Calculated properties

- amorphous HfO2 with 6.7 OH per nm², band of the bend of OH bonded to two Hf (mixed with the antisymmetric Hf-O stretch of OH bonded to two Hf; the 5th highest in wavenumber of 5 such; one mode per cell) at the reacting site before the step O-HfCl3* + H2O → O-HfCl2(OH)* + HCl (earlier: HfCl4 binds at O-H and loses Cl as HCl), 1.2 nm² cell: r2SCAN+rVV10 (remark: such values missed their lab check in r2SCAN+rVV10; one small patch, and a learned potential made the glass) harmonic wavenumber 604 cm-1
- OH-terminated α-cristobalite SiO<sub>2</sub>(101) with 4.9 single Si-OH groups per nm², band of the symmetric Ru-C stretch of CH bonded to two C and Ru (one mode per cell) at the reacting site before the step O-Ru(C5H5)* + HCOOH → O-Ru(O2CH)* + CpH (earlier: RuCp2 binds at O-H and loses Cp as CpH), 1.6 nm² supercell: r2SCAN+rVV10 (remark: such values missed their lab check in r2SCAN+rVV10; less sure, as it couples to atoms that were held) harmonic wavenumber 432 cm-1, harmonic wavenumber with D in place of H 408 cm-1